DFT results

Formula	Symmetry	System	Functional	Remark	Computed E_gap [eV]
hexagonal ZrSiC2	No. 186	-1.5% [0001] uniaxial strain	HSE06@PBE	-	1.64
trigonal Sn2TiS3Se3	No. 156	biaxial ε_∥ = -2.25%, (0001) plane	PBE+D3(BJ)	-	0.00
trigonal Ge2BiGaSe5	No. 156	-	DFT-LDA	-	0.00
tetragonal CsKMgSe2 (cesium potassium magnesium selenide)	No. 115	-	DFT (r2SCAN)	-	2.03
tetragonal Ti2CN	No. 123	4 GPa	DFT (PBE)	-	0.00
tetragonal Co-Ni-Al compound CoNiAl4	No. 129	-	DFT (r2SCAN)	-	0.00
γ-TiH	P42/mmc	+2.4% biaxial strain in the (001) plane	WC	-	0.00
orthorhombic W2MoN3 (tungsten molybdenum nitride)	No. 44	+2.4% equibiaxial strain in (001), other strain components zero	DFT (r2SCAN)	-	0.00
hexagonal CrVS4 (chromium vanadium sulfide)	No. 187	+4.5% shear, axes [11-20] and [0001]	vdW-DF-C09	-	0.00
ZnSnN2	Ima2	-	DFT-LDA	-	0.00
rhombohedral TiZr2Se6 (titanium zirconium selenide)	No. 148	-	hybrid DFT (HSE06)	doubtful: the step to a band edge, which was taken from another method's bands, may not hold here	0.58
trigonal InAlSb2 (indium aluminum antimonide)	No. 156	-	GW (G₀W₀@PBE)	-	0.73